Computed values

Q: What does r²SCAN give for amorphous Fe–Mo–Si–B (62 at.% Fe, 7 at.% Mo, 10 at.% Si and 21 at.% B) (remark: a learned potential made the glass; the density missed its lab check)?
A: The mean coordination by solid-angle shells is 11.965 and the mean bond length by solid-angle shells is 2.481 Å.

Task: estimate the r²SCAN result for Ti2Ir2Au (P4/mbm).
Answer: iridium electric field gradient (Vzz) -3.19 ×10²¹ V/m² and iridium electric field gradient (EFG) asymmetry parameter 0.56